a-SiC:H (42 at.% H, Si₄₀C₄₄H₆₀), reaction Si-CH3 + H2 → Si-H + CH4 of one molecule with one Si-CH3 bond, lowest found in a search over such bonds | r²SCAN on r²SCAN+rVV10 geometries (remark: the same calculation in r2SCAN+rVV10 missed its lab check on reaction energies; the glass is a bond-switching model) | net reaction energy (zero at infinitely separated molecule and glass, byproduct evolved as free gas, exothermic negative): -0.69 eV
amorphous phase of In-Ga-Zn-O with 4:2:3 cation stoichiometry, O atom (bonded to 3 In; 2.93 Å from the defect) at an O vacancy holding one H (charge +1; as H on metal; the missing O was bonded to 3 In and 1 Zn; nearest metals In at 2.1 Å, In at 2.3 Å, Zn at 2.4 Å, In at 2.7 Å and Zn at 3.1 Å) | LAK on r²SCAN geometries (remark: such values missed their lab check; a learned potential made the glass) | ¹⁷O QCC (C_Q): 4.50 MHz
alpha-Si3N4 (P31c), Mn on Si's site, on the 6c site with 4 N neighbours at a mean 1.74 Å | DFT (r2SCAN) | unpaired electron count at charge +1: 2 | unpaired electron count at charge 0: 3 | unpaired electron count at charge -1: 4 | unpaired electron count at charge -2: 5 | local magnetic moment on the Mn atom in charge state +1, within its PAW sphere: 1.93 μ_B | local magnetic moment on the Mn atom in charge state 0, within its PAW sphere: 2.79 μ_B
Si, Ge–N complex (Ge_Si–Nᵢ), charge +1, Cs symmetry, local vibrational mode: the highest of 2, mainly a stretch of Si-N | DFT (r2SCAN) | ν_harm: 882 cm-1 | harmonic vibrational frequency (64-site supercell, single k-point): 881 cm-1 | harmonic vibrational frequency with the defect's ¹⁴N replaced by ¹⁵N: 861 cm-1 | harmonic frequency with one ²⁸Si atom 1.70 Å from the defect's N replaced by ³⁰Si: 874 cm-1
low-density a-InGaZnO₄ model with ρ = 5.53 g·cm⁻³, Zn atom (bonded to 5 O; 3.75 Å from the defect) at an O vacancy (charge +2; the missing O was bonded to 2 In, 1 Ga and 1 Zn; nearest metals Ga at 2.2 Å, In at 2.3 Å, In at 2.6 Å, Zn at 3.7 Å and Zn at 3.7 Å) | HSE06 on r²SCAN geometries (remark: such values missed their lab check; a learned potential made the glass; includes a lasting rearrangement of the glass; the sign means little, as η is near 1) | ⁶⁷Zn quadrupolar coupling constant C_Q: -19.2 MHz
aqueous cleavage of the Si-O bond of C6H18O3Si3 (SMILES C[Si]1(C)O[Si](C)(C)[O:2][Si:1](C)(C)O1, between its mapped atoms) by water, 3 further explicit waters, in pure water, direct path with no adduct | r²SCAN-D4/SMD//B3LYP-D4 (remark: this method missed its lab check) | Gibbs free energy of the reactant complex relative to the separated reactants at 25 °C: 23.1 kJ mol⁻¹ | G(TS) − G(separated reactants) at 25 °C for forming Si-O, breaking Si-O and transferring 4 H: 129.1 kJ mol⁻¹ | ΔG of the product complex vs. separated reactants (25 °C): 15.1 kJ mol⁻¹
tetragonal BaO₃Ti, Sn atom occupying a Ti lattice site | DFT (r2SCAN) (remark: the perfect host is probably unstable at 0 K) | shortest Sn–O bond length, q = 0: 2.04 angstrom | Sn off-site displacement, q = 0: 0.10 angstrom
gas-phase atomization of OH to O + H | PBE0-D3(BJ)//ωB97X-D3(BJ) (remark: not checked against measurements) | ΔE_diss(0 K): 4.31 eV
vacant O site in amorphous In–Ga oxide (In:Ga = 1:2), 180-atom sample no. 6 | HSE06 + transition-state theory with r²SCAN prefactors (remark: a learned potential made the glass; not checked against measurements; corrected for the glass's own relaxation) | activation energy for defect diffusion (charge +2, 100–400 °C): 1.59 eV | log10 D0 (cm²/s), q = +2, 100–400 °C: -0.7
polar orthorhombic (Pca21) ZrO2 with uncompensated vacancies on 3.12% of the O sites, (111) film at 0% biaxial strain, Zr32O62 cell | r²SCAN+rVV10 (remark: not checked against measurements) | a lattice parameter: 5.266 angstrom | b lattice parameter: 5.062 angstrom | c-axis length: 5.064 angstrom
bare Cu(111), reaction [C5H7O2]* + Hf(NMe2)4 → NMe2* + [C5H7O2]Hf(NMe2)3* (Hf(NMe2)4 = tetrakis(dimethylamido)hafnium) at a full inhibitor layer of acetylacetone (enol) (bound by Hacac → C5H7O2* + ½ H2; 2.7 per nm²), 1.48 nm² cell, gas at 10 Pa | transition-state theory on optB88-vdW//r²SCAN+rVV10 (remark: not checked against measurements; a product has no bond to the surface, and might desorb; an unconfirmed saddle; with estimated vibrations) | log10 of the reverse rate constant in s⁻¹ at 250 °C: 2.2
polar orthorhombic (Pca21) HfO₂ with In on 6.25% of the cation sites and Ta on 6.25% of the cation sites, stress-free, one quasi-random Hf28In2Ta2O64 cell, single domain, axis 1 the long one and 3 along the polarization as counted from fluorite | hybrid DFT (HSE06) (remark: not checked against measurements) | elastic constant C44: 97 GPa | elastic constant C55: 86 GPa | elastic constant C66: 129 GPa